When a surface Ti atom (bonded to 5 N, and to N of the adsorbate; 0.2 Å above the adsorbate-free surface's top heavy atom) beside intact adsorbed NH2 on clean TiN(100) (surface coverage 0.86 nm⁻²) is calculated with RPBE ΔSCF on r2SCAN+rVV10 geometries (remark: its lab check passed, but had no case like this; its calibration, in a metal, may not carry over), the core-level Ti 2p3/2 binding energy (from the Fermi level, calibrated to one measured line) is 455.30 eV.
When a surface Ti atom (bonded to 8 Si, and to F of the adsorbate; level with the adsorbate-free surface's top heavy atom) beside intact adsorbed hexafluoroacetylacetone (enol) on clean C54-TiSi2(001) (surface coverage 0.64 nm⁻²) is calculated with PBEsol ΔSCF on r2SCAN+rVV10 geometries (remark: its lab check passed, but had no case like this; the thin slab distorts; the surface is metastable, as it has a lower form; its calibration, in a metal, may not carry over), the core-level Ti 2p3/2 binding energy (from the Fermi level, calibrated to one measured line) is 453.86 eV.
When a Ti atom (bonded to 5 N at 2.05 to 2.13 Å and 1 O at 2.12 Å; bonded to the added O; 2.2 Å into the electrode from the electrode's outer plane) at O on N's site (in the electrode's outer plane) in a stack of monoclinic HfO2(010) sandwiched between TiN(001) electrodes is calculated with PBEsol ΔSCF on r2SCAN geometries (remark: atoms' shifts narrowly missed their lab check; one small model of the interface; the stack has a lower, rebuilt form), the core-level Ti 2p3/2 binding energy (from the Fermi level, calibrated to one measured line) is 455.43 eV, the core-level Ti 2p binding-energy shift (relative to the mean line inside the electrode without the defect) is -0.09 eV, the initial-state part of the Ti 2p shift (relative to the mean line inside the electrode without the defect) is -0.05 eV and the final-state (screening) part of the Ti 2p shift (relative to the mean line inside the electrode without the defect) is -0.04 eV.
We ran PBEsol ΔSCF on r2SCAN geometries on the mean line of the regular Ti atoms inside the electrode in a stack of orthorhombic Hf0.5Zr0.5O2 between TiN(111) electrodes (remark: one small model of the interface) and found that its core-level Ti 2p3/2 binding energy (from the Fermi level, calibrated to one measured line) is 455.56 eV.
When a surface Ti atom (bonded to 5 O; 0.9 Å below the surface's top heavy atom; one of 6 alike) of bare TiO2 anatase (101) surface is calculated with PBEsol ΔSCF on r2SCAN+rVV10 geometries (remark: its calibration, in a metal, may not carry over; less sure for a transition metal in a compound), the core-level Ti 2p3/2 binding energy (from the vacuum level, calibrated to one measured line) is 462.86 eV.
We ran PBEsol ΔSCF on r2SCAN geometries on a Ti atom (bonded to 5 N at 2.07 to 2.20 Å and 1 O at 2.18 Å; in the electrode's outer plane) in a stack of monoclinic ZrO2(010) sandwiched between TiN(001) electrodes (remark: atoms' shifts narrowly missed their lab check; one small model of the interface; the stack has a lower, rebuilt form; the stack's own moments are left out) and found that its core-level Ti 2p3/2 binding energy (from the Fermi level, calibrated to one measured line) is 455.73 eV, its core-level Ti 2p binding-energy shift (relative to the mean line inside the electrode) is 0.17 eV, its initial-state part of the Ti 2p shift (relative to the mean line inside the electrode) is 0.23 eV and its final-state (screening) part of the Ti 2p shift (relative to the mean line inside the electrode) is -0.06 eV.
We ran RPBE ΔSCF on r2SCAN+rVV10 geometries on a Ti atom (bonded to 4 Br, and to Ru of the surface) of intact adsorbed TiBr4 on clean RuAl(110) (surface coverage 1.00 nm⁻²) (remark: its lab check passed, but had no case like this; partly dissociated, with a bond stretched by over 18%; its calibration, in a metal, may not carry over; at best metastable, as a reacted form is lower; less sure for a transition metal in a compound) and found that its core-level Ti 2p3/2 binding energy (from the Fermi level, calibrated to one measured line) is 454.58 eV.